Simulation summary

compound  symmetry  case  theory  remark  result  experiment
La3Ac  I4/mmm  -  DFT-r2SCAN  -  modulus of rigidity (G) 8 GPa; modulus of elasticity 23 GPa  -
BiSc3Nb4(PO4)8(SO4)4  P1  -  r2SCANh  -  magnetization M 0.00 Bohr magnetons per atom  -
M'-type dysprosium tantalate  -  -  derived from HSE06, and from the study of self-trapping (r2SCAN, with the carrier's self-interaction removed), with any spin-orbit correction  4f levels left out  calculated band gap (including any spin-orbit correction) minus the self-trapped hole level depth 3.80 eV  -
antiferroelectric lead zirconate  -  substitutional Sc on the Zr site  the study of a defect (r2SCAN, against HSE06's band edges, with one trapped carrier's self-interaction removed)  -  defect formation energy E_f (E_F at midgap, most favorable chemical potentials) -0.26 eV  -
Ba3Zr2O7  I4/mmm  -  r2SCAN+rVV10  -  Wulff shape elongation 1; Wulff shape flatness 1.532; dominant facet family's share of the equilibrium crystal shape (ECS) area 43 %; weighted surface energy γ̄ (Wulff shape) 1.03 J m⁻²; nanoparticle formation energy (size 5 nm) -3.397 eV per atom; sphericity (Wulff construction) 0.85  -
Ag2HgSiSe4  I-42m  (001) surface  DFT-r2SCAN  -  valence band maximum below the vacuum level 5.10 eV  -
Hg2CdSeS2  Imm2  -  DFT-HSE06  -  calculated E_g^dir 0.72 eV; calculated SOC-corrected band gap 0.68 eV  -
LaCoPO  P4/nmm  double counting: fixed, kelvin: 600  r2SCAN+DMFT at 600 K with a fixed double counting  -  magnetic-ion PDOS normalized to the total DOS at the poorer DMFT gap edge (0 when the gap is absent or determined by a wide band) 0.00 %  -
Ag2CdSiTe4  I-42m  -  DFT-r2SCAN  -  density 5.71 g/cm³; formation energy with respect to competing phases 4 meV/atom; atomization energy per atom 2.79 eV per atom  -
CrNi27Si26  Pm-3m  -  DFT-r2SCAN  -  cell volume per atom 11.0 Å³/atom  -
Hf3Co2Zn3(010) surface  Cmcm  -  the study of adsorption in HSE06+D4 (starting from r2SCAN's structures)  -  energy change on oxygen adsorption using the HSE06 hybrid functional with Grimme's D4 dispersion -2.373 eV  -
AgCuCdSiS4  Pc  -  DFT-r2SCAN  -  cell volume per atom 20.6 Å³/atom  -
SmP3O9  C2221  -  DFT-r2SCAN  -  modulus of rigidity (G) 36 GPa; modulus of elasticity 94 GPa  -
YPd6Cd5  P2/m  -  DFT-r2SCAN  -  magnetization M 0.00 Bohr magnetons per atom  -
Li2BaGeS4  I-42m  -  DFT-r2SCAN  -  cell volume per atom 22.6 Å³/atom  -
Ca3TiO5  I4/mcm  -  r2SCAN+rVV10  -  formation energy -3.26 eV per atom  -
TiTaC2  R-3m  (10-14) surface  DFT-r2SCAN  -  energy of oxygen adsorption with the regularized-restored SCAN (r²SCAN) functional 0.442 eV  -
Cs2NiO2  I4/mmm  -  DFT-r2SCAN  -  cell volume per atom 26.3 Å³/atom  -
LiSbTe2  R-3m  -  r2SCAN+rVV10  -  cell volume per atom 28.1 Å³/atom  -
MgCdGe2As4(110) surface  I-4  -  r2SCAN+rVV10  -  surface energy σ 0.75 J m⁻²  -
Mn2Al5  P63/mmc  -  DFT-r2SCAN  -  maximum local magnetic moment 2.51 μ_B; saturation magnetization 0.00 T; magnitude of the spin polarisation P at the Fermi energy 0.00 %; energy of the lowest non-ferromagnetic order relative to the ferromagnetic state -33 meV per magnetic atom  -
BaCaV4N8  P-31m  -  DFT-r2SCAN  -  magnetization M 0.00 Bohr magnetons per atom  -
Sn7GeO8(SO4)8  P-1  -  r2SCANh  -  calculated SOC-corrected band gap 4.82 eV; density 4.17 g/cm³; formation energy with respect to competing phases 30 meV/atom  -
Ho6CoTe2(031) surface  Amm2  -  DFT-r2SCAN  -  surface energy σ 0.83 J m⁻²  -
BeSnP2  I-42d  -  DD-r2SCANH with spin-orbit coupling  -  calculated bandgap 1.66 eV  -
Ti2Co3Sn  P-3m1  (11-22) surface  DFT-r2SCAN  -  surface energy σ 2.36 J m⁻²  -
Te2SO7  Pmn21  scheme: MBD, parts: layers  HSE06 without dispersion (on r2SCAN+rVV10's structures)  -  E_exf (HSE06, no dispersion) 22.3 meV/Å²  -
RhGeTe4  P2/m  -  r2SCAN+rVV10  -  weighted surface energy γ̄ (Wulff shape) 0.46 J m⁻²; dominant facet family's share of the equilibrium crystal shape (ECS) area 42 %; Wulff shape flatness 2.05; Wulff shape elongation 1.02; sphericity (Wulff construction) 0.85; nanoparticle formation energy (size 5 nm) -0.146 eV per atom  -
scandium arsenate  P2/c  -  DFT-HSE06  -  cell volume per atom 10.2 Å³/atom  -
delta-tantalum nitride  Fm-3m  NM calculation  r2SCAN+rVV10  -  density 15.32 g/cm³; atomization energy per atom 7.56 eV per atom; total density of states (TDOS) at E_F 0.361 per eV per atom  TaN (hexagonal, P-62m): cohesive energy 7.8 eV per atom (atomization enthalpy at 298 K, thermochemical cycle); TaN (δ, fcc, Fm-3m): density 15.6 g/cm³
ZnBeO2  I-42d  -  DFT-r2SCAN  -  high-frequency dielectric constant ε_∞ (r2SCAN) 3.57  -
Ti2Rh5Al  Pbam  compare: mixture  RPBE against the same mixture relaxed again  -  ΔE_RPBE vs. competing-phase mixture -31 meV/atom  -